## trigonal S5SeSn3 (P3m1), As incorporated on the S sublattice (AsS) (site 5 of 5), 1 in 20
PBE+D3(BJ) results
M_tot per cell: 1 μB
largest local magnetic moment (spin contribution): 0.225 μB

## rhombohedral CdMgO6Sn2 (R3), In incorporated on the Sn sublattice (InSn) (site 2 of 2), 25% In
r2SCAN results
remark: doubtful
M_tot per cell: 1.001 μB
largest local magnetic moment (spin contribution): 0.125 μB

## K5Te3 (I4/m), neutral K vacancy (6-fold site), 32-atom cell
r2SCAN results
M_tot per cell: 1 μB
largest local magnetic moment (spin contribution): 0.179 μB

## 2H-silicon carbide, neutral Si vacancy defect (VSi), 48-atom cell
HSE06 results
M_tot per cell: 2 μB
largest local magnetic moment (spin contribution): 0.340 μB

## monoclinic AsGaInP (Cm), Si incorporated on the P sublattice (SiP) (next to 3 Ga and 1 In), 1 in 8
r2SCAN results
remark: doubtful
M_tot per cell: 0.322 μB
largest local magnetic moment (spin contribution): 0.025 μB

## tetragonal tungsten(VI) oxide (WO3) (P-421m), N incorporated on the O sublattice (NO) (next to 1 W), 4.17% N
PBE results
remark: doubtful: the cell isn't fully relaxed
M_tot per cell: 1 μB
largest local magnetic moment (spin contribution): 0.457 μB

## rhombohedral Co3IrSi4 (R3), Fe incorporated on the Ir sublattice (FeIr), 1 in 4
PBEsol results
remark: doubtful
M_tot per cell: 0.257 μB
largest local magnetic moment (spin contribution): 0.069 μB

## orthorhombic Cl3CsLi2 (Cmcm), Cd incorporated on the Li sublattice (CdLi), 1 in 8
AM05 results
M_tot per cell: 1 μB
largest local magnetic moment (spin contribution): 0.277 μB

## Bi5SbTe9 (Cm), neutral Bi-on-Te antisite (site 3 of 6), 30-atom cell
PBE+D3(BJ) results
remark: doubtful
M_tot per cell: 0.007 μB
largest local magnetic moment (spin contribution): 0.001 μB

## MgZnO2 (Pmmm), Au substituting for Mg (site 1 of 2), 1 in 12
revPBE results
M_tot per cell: 1 μB
largest local magnetic moment (spin contribution): 0.449 μB

## trigonal MoS4W (P-3m1), Nb incorporated on the W sublattice (NbW), 1 in 6
r2SCAN+rVV10 results
remark: doubtful
M_tot per cell: 0.173 μB
largest local magnetic moment (spin contribution): 0.026 μB

## zinc silicate phase II, neutral Zn vacancy defect (VZn), 28-atom cell
PBEsol results
M_tot per cell: 2 μB
largest local magnetic moment (spin contribution): 0.197 μB